extra O atom at an interstitial site near the amorphous HfO₂/amorphous InGaZnO₄ interface (6.9 Å from interface 2 inside amorphous InGaZnO₄, coordinated by 1 In + 1 O + 1 Zn in the 0 charge state and by 1 Ga + 3 Zn in the -2 state) was studied in HSE06 (remark: one site in one model; includes a wider rearrangement of the stack; the defect moves or rebonds away from this site; not converged with the cell's size; its depth differs with its charge; this method missed its lab check), where its effective Hubbard correlation energy U of the defect at charge -1 equals -1.46 eV.

A pair made of N incorporated on the O sublattice and B incorporated on the Mg sublattice in rock-salt magnesium monoxide (charge 0, atom: Mg with 5 O at 2.02 to 2.17 Å, 1 N at 2.12 Å and 1 B at 2.35 Å, 2.1 Å from the defect) was studied in HSE06 ΔSCF on r2SCAN geometries (remark: such values missed their lab check, which had only other elements; the frozen core may make Mg's shifts 10 to 20% too large), where its EB(Mg 2p) − EB(Mg 2p, perfect crystal) equals -0.08 eV.

SiH₄ adsorbed on Ni-terminated δ-Ni₂Si(100) (axes b < a < c) precovered with 13.4 Si per nm² (surface cell area 1.05 nm²) was studied in rev-vdW-DF2, where its longest Si-H bond length in the adsorbate equals 1.50 Å.

Al on Y's site next to N on O's site in cubic Y2O3 (space group Ia-3) (charge +2, spin 1/2, on the Y site with 6 O at a mean 2.28 Å, about C1 symmetry, nucleus: O with 3 Y at 2.18 to 2.20 Å, 2.99 Å from the atom with the most spin) was studied in HSE06, where its isotropic ¹⁷O HFCC equals -6.55 MHz, its axial component of the ¹⁷O hyperfine tensor, (A∥ − A_iso)/2 equals -3.51 MHz, its eQV_zz/h at the ¹⁷O nucleus equals 0.94 MHz, its EFG asymmetry (Vxx − Vyy)/Vzz equals 0.34, its net unpaired spin inside the atomic Voronoi polyhedron equals 0.020 electrons and its PAW-sphere s spin population of the atom equals 0.001 electrons.

Within HSE06 ΔSCF on r2SCAN+rVV10 geometries, an O atom (bonded to H and C, and to Ga of the surface) of intact adsorbed MeOH on clean GaN(101̄0) slab (surface coverage 1.01 nm⁻²) (remark: its lab check passed, but had no case like this; at best metastable, as a reacted form is lower) is found to have an EB(O 1s) (adsorbate-free surface E_vac = 0, calibrated to one experimental line) of 539.48 eV.

Within r2SCAN on r2SCAN+rVV10 geometries, 2H-MoS₂ (P63/mmc) doped on the S site to F/(F + S) = 6.25% (2.3×10²¹ cm⁻³) (bulk vdW solid, neutral dopant array, undoped-host lattice parameters from r2SCAN+rVV10, site point group m, SOC off) (remark: not checked against measurements; another form is close in energy, and other methods may prefer it; other states lie between the host-like edges) is found to have a calculated minimum filled-to-empty band gap E_gap of the doped material across the Brillouin-zone sampling points of 0.459 eV.

the interstitially O-doped Σ9 (114)[11̄0] symmetric tilt GB of bcc W (one oxygen atom for every 0.21 nm² of grain boundary, elongated normal to it at 0 K with transverse dimensions constrained, 34-site bicrystal of least width 4.5 Å, boundaries separated by 13 Å, strain based on the clean bicrystal's length, positive values tensile) was studied in PBEsol (remark: not fully relaxed), where its axial stress at an applied strain of 21% equals 18.1 GPa and its axial stress at an applied strain of 24% equals 20.4 GPa.

Within PBEsol on r2SCAN+rVV10 geometries, an isolated slab with 6 metal-atom layers built from bulk P21/c Hf₀.₅Zr₀.₅O₂ in the (001) orientation (Hf and Zr in alternate planes, 2×1 cell, bare, doped with 2 N for O and 1 O vacancy per 53 Å² cell, dopants in the second cation layer at the face with the lower vacuum level before doping) (remark: not checked against measurements) is found to have a dissolution energy of N from NH₃ with formation of H₂O of 2.891 eV per N and a doping-induced change in the vacuum-level step (face with the higher undoped vacuum level minus face with the lower) of -0.13 eV.

Au incorporated on the La sublattice in hexagonal lanthanum sesquioxide was studied in r2SCAN with HSE06 band edges (remark: such peaks were too low in GaN), where its luminescence peak if a centre of charge -1 captures a hole radiatively equals 1.17 eV.

Within DD-PBE0 on HSE06 geometries, a pair made of a vacant O site and Ge incorporated on the Zr sublattice in monoclinic zirconium(IV) oxide (space group No. 14) (charge +1, spin 1/2, on the O site with 3 Zr at a mean 2.09 Å, about C1 symmetry, nucleus: O with 3 Zr at 2.10 to 2.20 Å, 2.45 Å from the atom with the most spin) (remark: this charge is never the stable one) is found to have an isotropic ¹⁷O HFCC of -22.7 MHz, an axial component of the ¹⁷O hyperfine tensor, (A∥ − A_iso)/2 of -6.36 MHz and a net unpaired spin inside the atomic Voronoi polyhedron of 0.046 electrons.

Within r²SCAN, B on Si's site with added H near the interface of HfO2 on Si(001) (0.0 Å into the amorphous HfO2 from interface 1, the upper (001) face of Si against HfO2) (remark: one site in one model; the passivant doesn't stay bonded at the defect; not checked against measurements) is found to have a binding energy of H relative to a free H atom (positive if bound), charge state 0 before and after binding of 3.09 eV, a binding energy of H relative to a free H atom (positive if bound), charge state -1 before and after binding of 1.52 eV, an energy gained on binding a free hydrogen atom when the Fermi level lies at silicon mid-gap of 2.94 eV and an E_bind (isolated H atom reference, EF = E_CBM(Si), > 0 if bound) of 2.56 eV.

the reaction N2H4* → 2 NH2* on Mo(321) precovered with 9.0 CO per nm² (1.11 nm² cell) was studied in RPBE//rev-vdW-DF2 (remark: the layer has a lower arrangement that the search missed; counts from the reactant's rearranged layer; the search may have missed a lower arrangement of the layer), where its transition-state energy relative to that on the clean surface, both referenced to the gas phase equals 0.14 eV.

Within LAK on r2SCAN geometries, an O atom (neighbours Zn at 1.95 Å (which has 4 O), In at 2.06 Å (5 O), In at 2.13 Å (4 O); 2.65 Å from the defect) at an O vacancy holding two H (charge 0; as two H on metals; the missing O was bonded to 2 In and 2 Zn; nearest metals Zn at 1.9 Å, In at 2.4 Å, Zn at 2.6 Å, In at 2.8 Å and Zn at 3.0 Å) in amorphous In-Zn-O with In:Zn = 1:2 (remark: such values missed their lab check; a learned potential made the glass; the sign means little, as η is near 1) is found to have a ¹⁷O quadrupolar coupling constant C_Q of 3.31 MHz and an electric-field-gradient (EFG) asymmetry η of 0.94.

An ordered monolayer of the phosphonic acid C10H6F17O3P (R-PO(OH)2 → RPO3H* + H*, R = 1H,1H,2H,2H-perfluorodecyl, H* on a surface anion) on bare tetragonal SrTiO3(001), SrO-ended (3.3 molecules/nm², 1 per cell) was studied in optB88-vdW on rev-vdW-DF2 geometries (remark: not checked against measurements; protons moved, so the layer isn't quite the equation's product; includes a rearrangement of the surface), where its ΔE_rxn per molecule (vs uncoated surface + gas, negative if favourable) equals -4.32 eV.

Within HSE06 on r2SCAN geometries, As-site Sb in the core of the 90° As-core Shockley partial in gallium monoarsenide (space group No. 216) (Burgers vector 1/6⟨112⟩, line along ⟨110⟩, glide plane (111), core structure: glide set, with the double-period reconstruction, one defect per 16.0 Å of line) (remark: the same calculation in r2SCAN missed its lab check in Si) is found to have a dislocation binding energy for a Fermi level 0.25 eV above the valence band maximum, positive if attractive of 0.35 eV and a dislocation binding energy for a Fermi level 1.11 eV above the valence band maximum, positive if attractive of 0.70 eV.

Within r2SCAN+rVV10//rev-vdW-DF2, the reaction 2 Ni(PF3)4(g) + 27 Al(CH3)3(g) + 57/2 H2(g) → Ni2Al3(s) + 24 Al(CH3)2F(g) + 33 CH4(g) + 8 PH3(g) (remark: this method missed its lab check, putting depositions too far uphill) is found to have a reaction energy from total electronic energies of -45.35 eV, a Gibbs reaction energy at 200 °C, all gases at 1 bar each of -47.22 eV, a Gibbs reaction energy at 300 °C, all gases at 1 bar each of -48.21 eV and a Gibbs reaction energy at 400 °C, all gases at 1 bar each of -49.06 eV.